DFT results

rubidium chromium vanadium chloride (RbCrVCl6) in P-31c
functional: DFT (r2SCAN)
largest on-site spin moment: 3.119 μ_B
energy per atom referenced to the P312 atomic arrangement: -0.040 meV per atom

Gd2CN2O2 in P-3m1, -0.8% biaxial strain in the (0001) plane
functional: DFT-PBEsol
largest on-site spin moment: 6.779 μ_B
strain energy per atom: 1.317 meV per atom
average of the two in-plane principal stresses (tension taken as positive): -1.692 GPa

In2Ga2ZnCuO8 in Pm, -2% uniaxial strain along [010]
functional: DFT (r2SCAN)
largest on-site spin moment: 0.684 μ_B
strain energy per atom: 1.776 meV per atom
uniaxial stress σ (positive in tension): -2.566 GPa

tantalum vanadium tin selenide (TaVSn2Se8) in P-1
functional: HISS
largest on-site spin moment: 1.942 μ_B

potassium lutetium iron chloride (KLuFeCl6) in P312
functional: DFT-PBEsol
largest on-site spin moment: 3.482 μ_B

yttrium indium manganese oxide (YInMn2O7) in Imma
functional: r²SCAN-L
largest on-site spin moment: 2.771 μ_B

Pu-Tl compound PuTl3 in Pm-3m, +4.5% biaxial strain in the (111) plane, other dimensions held
functional: DFT-PBEsol
remark: doubtful: the result may have an error that comes from the set-up or the analysis
largest on-site spin moment: 5.439 μ_B

NiB2SiO6 in R-3
functional: hybrid DFT (HSE06)
largest on-site spin moment: 1.758 μ_B

BaLaNiSbO6 in Cm, at 8 GPa
functional: DFT-PBEsol
largest on-site spin moment: 1.533 μ_B

MoBO4 in I-4
functional: hybrid DFT (HSE06)
largest on-site spin moment: 0.822 μ_B

barium hafnium manganese oxide (Ba3HfMn2O9) in P-3m1, +3% shear strain between [0001] and [11-20]
functional: DFT-PBEsol
largest on-site spin moment: 2.542 μ_B
strain energy per atom: 3.778 meV per atom
shearing stress: 3.268 GPa

SrMnCl4 in P2/m
functional: MGGAC
largest on-site spin moment: 4.605 μ_B

nickel gallium fluoride (NiGaF5) in Immm, on the lattice of ZnGaF5
functional: r²SCANh
largest on-site spin moment: 1.831 μ_B

K4Co7O16 in P21
functional: r²SCAN+rVV10
largest on-site spin moment: 2.717 μ_B

potassium molybdenum fluoride (K2MoF6) in P-3m1
functional: hybrid DFT (HSE06)
remark: doubtful: the cells may be in different spin or electronic states, so their differences needn't come from the stated change
largest on-site spin moment: 1.734 μ_B

CuFeCl3Br in P1
functional: hybrid DFT (HSE06)
largest on-site spin moment: 3.987 μ_B

CsAuMnTe2 in Cmme, spins 120° spiral
functional: hybrid DFT (HSE06)
largest on-site spin moment: 4.410 μ_B

barium molybdenum vanadium oxide (BaMoV2O8) in P-3m1
functional: MS2
largest on-site spin moment: 1.357 μ_B

SrCaLa2CoTe2O12 in R3
functional: r²SCAN+rVV10
largest on-site spin moment: 2.624 μ_B

chromium hafnium fluoride (CrHfF6) in I4/mmm, spins alternating (101) planes
functional: DFT-PBEsol
largest on-site spin moment: 3.689 μ_B
total energy with respect to the ferromagnetically initialized calculation: -1.75 meV per Cr atom

RhSeSO8 in Cm, at 2 GPa
functional: HSE06+D3(BJ)
largest on-site spin moment: 0.552 μ_B

indium zinc vanadium fluoride (InZnVF6) in P312, spins alternating (10-10) planes
functional: DFT-PBEsol
largest on-site spin moment: 1.512 μ_B
ΔE with respect to the FM-initialized state: 10.78 meV per V atom

KYFeCl6 in P312
functional: DFT-PBEsol
largest on-site spin moment: 3.482 μ_B

BaSrCo4O8 in P-3, -3% uniaxial strain along [0001]
functional: hybrid DFT (HSE06)
largest on-site spin moment: 2.917 μ_B

sodium copper fluoride (Na2CuF4) in P2_1/c
functional: rSCAN
largest on-site spin moment: 0.761 μ_B

calcium iron niobium oxide (Ca3FeNb2O9) in P-3m1
functional: hybrid DFT (HSE06)
largest on-site spin moment: 3.642 μ_B

HfV2Te4 in Cm
functional: DFT (r2SCAN)
largest on-site spin moment: 2.470 μ_B

sodium chromium hafnium telluride (NaCrHfTe4) in Cm, spins ferromagnetic
functional: DFT (r2SCAN)
largest on-site spin moment: 3.294 μ_B

Na3PuO4 in Fmmm, +3.6% biaxial strain in the (001) plane, other dimensions held
functional: hybrid DFT (HSE06)
largest on-site spin moment: 3.488 μ_B

yttrium iron boride (YFeB) in P4/nmm, +3% biaxial strain in the (001) plane, other dimensions held
functional: DFT-PBEsol
remark: doubtful
largest on-site spin moment: 0.000 μ_B
average of the two in-plane principal stresses (tension taken as positive): 4.061 GPa
spin polarisation near the Fermi level: -19.87 %

barium lead manganese oxide (Ba2PbMnO6) in P-3m1, spins up-up-down
functional: hybrid DFT (HSE06)
remark: doubtful: differences from other cells or methods may come from unequal k-meshes, smearings or other settings
largest on-site spin moment: 2.975 μ_B

silver chromium oxide (Ag2CrO2) in P-3m1, spins parallel
functional: HSE12s
largest on-site spin moment: 2.863 μ_B